Computed values

TASK gives near-interface O vacancy in Al<sub>2</sub>O<sub>3</sub>/In<sub>0.5</sub>Ga<sub>0.5</sub>As(110) (2.5 Å into the amorphous Al2O3 from interface 2, the lower (110) face of In0.5Ga0.5As against Al2O3, at a site bonded to 3 Al) (remark: one site in one model; one charge is only metastable; includes a wider rearrangement of the stack; not converged with the cell's size; a lower structure may be missing; the same calculation in HSE06 missed its lab check) a thermodynamic charge transition level ε(+2/+1) referenced to the In<sub>0.5</sub>Ga<sub>0.5</sub>As valence band maximum of 0.89 eV.